With r2SCAN, we obtain for Na$_{4}$Se$_{5}$S [Cm] a ΔE$_{mix}$ vs. Cmc21 Na$_{2}$S$_{3}$ and Cmc21 Na$_{2}$Se$_{3}$ of 15.06 meV atom⁻¹.

With PBE, we obtain for substitutional I on the S site in NbPbS$_{2}$ [P6$_{3}$/mmc] (1 in 16) (remark: doubtful: it includes the strain energy of another functional's geometry) a substitution energy of 1.54 eV.

Calculations on the (100) surface plane of WMoSi$_{4}$ [Cmmm] (6.8 Å film) with PBEsol (remark: doubtful: it includes the strain energy of another functional's geometry) yield a specific surface energy of 2.49 J/m².

Calculations on a thin (10$\bar{1}$0)-oriented layer of CV$_{2}$ (about 10 Å thick, with W for the outermost V) with optB86b-vdW yield a workfunction of 4.29 eV.